Simulation summary

formula	space group	system	method	remark	result	expt.
Ca2TiNbO6	R-3	-	G0W0 from r2SCAN	-	narrowing of the bands at the Fermi level by G0W0 from r2SCAN 10 %; occupied bandwidth by G0W0 from r2SCAN 0.47 eV; quasiparticle weight Z at the Fermi level by G0W0 from r2SCAN 0.56	-
Cr3Al2Ge4	No. 59	-	r2SCAN	-	bulk modulus 105 GPa	-
Ta3Cr8Al	No. 156	-	Ziman's formula (on r2SCAN's electron-phonon coupling, with PBEsol's spin-orbit correction)	-	rise of the phonon-limited resistivity with temperature at 300 K in r2SCAN, with any correction for spin-orbit coupling 0.397 % per K	-
Ca3Sc2Ta2Mo3O20	No. 15	-	HSE06	-	formation energy -2.82 eV/atom	-
Ti2V5C4N3	R-3m	(01-18) surface	r2SCAN	-	surface energy 2.26 J/m2	-
MnCoAs	F-43m	-	a learned potential, at 300 K with vibrations, on a structure that the potential relaxed and DFT didn't	-	volume at 300 K with vibrations by a learned potential 14.34 Å³ per atom	-
δ-TaN	-	-	r2SCAN	-	formation energy -0.96 eV/atom	TaN (phase not stated): formation enthalpy -58.2 kcal/mol (298 K)
NaCu2SiS2F3(102) surface	No. 81	-	r2SCAN	-	surface energy 0.35 J/m2	-
HgInO2(0001) surface	No. 166	-	r2SCAN	-	surface energy 0.30 J/m2	-
Ag6ZnBe2Si3Se12	No. 82	-	r2SCAN	-	formation energy -0.48 eV/atom	-
TaV2P(112) surface	No. 63	-	r2SCAN	-	surface energy 2.63 J/m2	-
Ga2As2HBr	No. 160	-	r2SCAN+rVV10 with independent particles and HSE06's gap, where absorption reaches 1 per μm	-	photon energy at which absorption reaches 1 per μm 1.89 eV	-
K12WO6	No. 229	-	r2SCAN, for the best-conducting or the mean polarisation	above a zero of ε1 at 0.64 eV that is too damped to count	energy of the lowest plasmon for the best-conducting or the mean polarisation 1.87 eV	-
Ta5W4B2	No. 65	-	the Boltzmann equation for a metal (r2SCAN, scaled by Ziman's formula, with PBEsol's spin-orbit correction)	-	phonon-limited resistivity at 77 K by Ziman's formula in r2SCAN, with any correction for spin-orbit coupling 1.17 μΩ cm	-
NaMnInF6(110) surface	No. 102	-	r2SCAN+U	-	surface energy 0.51 J/m2	-
CsTl3Mn2Sn2Te8	No. 16	-	HSE06	-	calculated band gap with spin-orbit coupling 1.35 eV	-
Mg2VO3	No. 164	temperature: 300	Boltzmann equation in PET-OMat, on a structure that the potential relaxed and DFT didn't	-	mean lattice thermal conductivity at 300 K by the Boltzmann equation in a learned potential 20.80 W/(m K); lattice thermal conductivity in its best direction at 300 K by the Boltzmann equation in a learned potential 22.29 W/(m K); lattice thermal conductivity in its worst direction at 300 K by the Boltzmann equation in a learned potential 17.80 W/(m K); ratio of the best direction's lattice thermal conductivity to the worst's at 300 K by the Boltzmann equation in a learned potential 1.25; mean lattice thermal conductivity with one isotope of each element at 300 K by the Boltzmann equation in a learned potential 21.86 W/(m K); mean width of the phonons, as a share of their frequency, at 300 K by the Boltzmann equation in a learned potential 0.98 %	-
SrPbLuTaO6	P21	-	r2SCAN	-	magnetic moment 0.00 μB/atom	-
ordered Sr0.5Ca0.5O2	No. 12	gap: HSE06, wavelength: 589, thickness: 500	an independent-particle absorption spectrum (r2SCAN, shifted to HSE06's gap)	-	calculated height of the onset of absorption above the band gap 0.15 eV; refractive index at 589 nm 1.79; birefringence at 589 nm 0.185	-
Au2In3	No. 194	-	r2SCAN	-	magnetic moment 0.00 μB/atom	-
Li2Ti5N7	No. 12	-	r2SCAN	-	formation energy -1.68 eV/atom	-
ordered Cd0.5Zn0.5S	No. 122	-	r2SCAN with the gap of HSE06, with independent particles	-	highest principal long-wave refractive index 2.30; energy of the single oscillator that stands for its dispersion 6.5 eV	-
RbAgCuTaTe4	No. 40	-	r2SCAN	-	shear modulus 7 GPa; Young's modulus 19 GPa	-
ZnGa2GeP4	No. 121	-	HSE06	-	calculated band gap 2.09 eV	-